Calculated properties

gas-phase formation of WBr4I and AlBrI2 from WBr5 and AlI3 via ligand exchange | collision-limit rate theory on CCSD(T)//ωB97X-D3(BJ) (remark: not checked against measurements; no saddle was found, and the real rate may be far lower; strong spin-orbit coupling is left out) | upper bound on log10 k_HPL at 100 °C (k in cm³/molecule/s): -9.8 | upper bound on log10 k_HPL at 200 °C (k in cm³/molecule/s): -9.8 | upper bound on log10 k_HPL at 300 °C (k in cm³/molecule/s): -9.8 | upper bound on log10 k_HPL at 400 °C (k in cm³/molecule/s): -9.7
gas-phase oxidative addition Ru(chd)(CO)2 + HBr → RuH(chd)Br(CO)2, chd: 1,3-cyclohexadiene | collision theory for hard spheres 5 Å across (remark: not checked against measurements; no saddle was found, and the real rate may be far lower; may be far slower at low pressure) | upper bound on log10 k_HPL at 100 °C (k in cm³/molecule/s): -9.5 | upper bound on log10 k_HPL at 200 °C (k in cm³/molecule/s): -9.5 | upper bound on log10 k_HPL at 300 °C (k in cm³/molecule/s): -9.5 | upper bound on log10 k_HPL at 400 °C (k in cm³/molecule/s): -9.4
vapor-phase abstraction reaction of (ethylbenzene)(1,3-butadiene)ruthenium with Br to Ru(cyclo[C(CH2CH2)CHCHCHCHCH])(CH2CHCHCH2) + HBr, PhEt: ethylbenzene | collision-limit rate theory on PW6B95-D3(BJ)//ωB97X-D3(BJ) (remark: not checked against measurements; no saddle was found, and the real rate may be far lower; the pair may be trapped as a complex) | upper bound on log10 k_HPL at 100 °C (k in cm³/molecule/s): -16.0 | upper bound on log10 k_HPL at 200 °C (k in cm³/molecule/s): -14.2 | upper bound on log10 k_HPL at 300 °C (k in cm³/molecule/s): -13.0 | upper bound on log10 k_HPL at 400 °C (k in cm³/molecule/s): -12.1
gas-phase ligand exchange Ni(CH2CHCH2)Cp + Ga(CH3)3 → Ni(CH3)Cp + Ga(CH2CHCH2)(CH3)2 | collision-limit rate theory on PBE0-D3(BJ)//ωB97X-D3(BJ) (remark: not checked against measurements; no saddle was found, and the real rate may be far lower; part of the path wasn't followed, so the barrier may be higher; one step's saddle wasn't found in DFT; needs a change of spin, so may be far slower) | log10 of the upper-bound rate coefficient in cm³/(molecule·s) at the high-pressure limit (HPL) for the singlet route at 100 °C: -21.5 | log10 of the upper-bound rate coefficient in cm³/(molecule·s) at the high-pressure limit (HPL) for the singlet route at 200 °C: -18.4 | log10 of the upper-bound rate coefficient in cm³/(molecule·s) at the high-pressure limit (HPL) for the singlet route at 300 °C: -16.4 | log10 of the upper-bound rate coefficient in cm³/(molecule·s) at the high-pressure limit (HPL) for the singlet route at 400 °C: -15.0
the gas-phase protolysis TiH2Br2 + H2 → TiH3Br + HBr | collision-limit rate theory on PBE0-D3(BJ)//ωB97X-D3(BJ) (remark: the same calculation in ωB97M-V missed its lab check on rates; no saddle was found, and the real rate may be far lower) | upper bound on log10 k_HPL at 100 °C (k in cm³/molecule/s): -36.0 | upper bound on log10 k_HPL at 200 °C (k in cm³/molecule/s): -30.1 | upper bound on log10 k_HPL at 300 °C (k in cm³/molecule/s): -26.2 | upper bound on log10 k_HPL at 400 °C (k in cm³/molecule/s): -23.5
the gas-phase ligand exchange AlH(C2H5)(CH3) + Zn(C2H5)2 → AlH(C2H5)2 + Zn(C2H5)(CH3) | collision-limit rate theory on r²SCAN-D4//ωB97X-D3(BJ) (remark: not checked against measurements; no saddle was found, and the real rate may be far lower) | upper bound on log10 k_HPL at 100 °C (k in cm³/molecule/s): -9.9 | upper bound on log10 k_HPL at 200 °C (k in cm³/molecule/s): -9.8 | upper bound on log10 k_HPL at 300 °C (k in cm³/molecule/s): -9.8 | upper bound on log10 k_HPL at 400 °C (k in cm³/molecule/s): -9.8
the gas-phase ligand exchange TaF5 + Ga(CH3)3 → Ta(CH3)F4 + Ga(CH3)2F | collision-limit rate theory on ωB97M-V//ωB97X-D3(BJ) (remark: not checked against measurements; no saddle was found, and the real rate may be far lower) | upper bound on log10 k_HPL at 100 °C (k in cm³/molecule/s): -13.3 | upper bound on log10 k_HPL at 200 °C (k in cm³/molecule/s): -12.2 | upper bound on log10 k_HPL at 300 °C (k in cm³/molecule/s): -11.5 | upper bound on log10 k_HPL at 400 °C (k in cm³/molecule/s): -11.0
the gas-phase ligand exchange YCl3 + SiH(CH3)3 → YHCl2 + SiCl(CH3)3 | collision-limit rate theory on r²SCAN-D4//ωB97X-D3(BJ) (remark: not checked against measurements; no saddle was found, and the real rate may be far lower) | upper bound on log10 k_HPL at 100 °C (k in cm³/molecule/s): -25.8 | upper bound on log10 k_HPL at 200 °C (k in cm³/molecule/s): -22.1 | upper bound on log10 k_HPL at 300 °C (k in cm³/molecule/s): -19.7 | upper bound on log10 k_HPL at 400 °C (k in cm³/molecule/s): -18.0
the gas-phase protolysis Co(acac)2 + (CH3)3CNH2 → Co((CH3)3CNH)(acac) + Hacac, Hacac: acetylacetone (enol), acac: acetylacetonate | collision-limit rate theory on r²SCAN-D4//ωB97X-D3(BJ) (remark: the same calculation in ωB97M-V missed its lab check on rates; no saddle was found, and the real rate may be far lower) | upper bound on log10 k_HPL at 100 °C (k in cm³/molecule/s): -27.3 | upper bound on log10 k_HPL at 200 °C (k in cm³/molecule/s): -23.3 | upper bound on log10 k_HPL at 300 °C (k in cm³/molecule/s): -20.6 | upper bound on log10 k_HPL at 400 °C (k in cm³/molecule/s): -18.8
gas-phase reaction HfH2I2 + H2 → HfH3I + HI | collision-limit rate theory on PBE0-D3(BJ)//ωB97X-D3(BJ) (remark: the same calculation in ωB97M-V missed its lab check on rates; no saddle was found, and the real rate may be far lower) | upper bound on log10 k_HPL at 100 °C (k in cm³/molecule/s): -35.1 | upper bound on log10 k_HPL at 200 °C (k in cm³/molecule/s): -29.4 | upper bound on log10 k_HPL at 300 °C (k in cm³/molecule/s): -25.6 | upper bound on log10 k_HPL at 400 °C (k in cm³/molecule/s): -23.0
vapor-phase conversion of [Co(tmeda)Cl2] and AlH(CH3)2 into [CoH(tmeda)Cl] and Al(CH3)2Cl via exchange of ligands, tmeda: tetramethylethylenediamine | collision-limit rate theory on PW6B95-D3(BJ)//ωB97X-D3(BJ) (remark: not checked against measurements; no saddle was found, and the real rate may be far lower) | upper bound on log10 k_HPL at 100 °C (k in cm³/molecule/s): -10.7 | upper bound on log10 k_HPL at 200 °C (k in cm³/molecule/s): -10.3 | upper bound on log10 k_HPL at 300 °C (k in cm³/molecule/s): -10.0 | upper bound on log10 k_HPL at 400 °C (k in cm³/molecule/s): -9.8
the gas-phase ligand exchange Co(tmeda)Cl2 + Al(C2H5)3 → Co(tmeda)(C2H5)Cl + Al(C2H5)2Cl, tmeda: tetramethylethylenediamine | collision-limit rate theory on ωB97M-V//ωB97X-D3(BJ) (remark: not checked against measurements; no saddle was found, and the real rate may be far lower; a second search found a slower path, over a saddle) | upper bound on log10 k_HPL at 100 °C (k in cm³/molecule/s): -13.0 | upper bound on log10 k_HPL at 200 °C (k in cm³/molecule/s): -12.1 | upper bound on log10 k_HPL at 300 °C (k in cm³/molecule/s): -11.6 | upper bound on log10 k_HPL at 400 °C (k in cm³/molecule/s): -11.2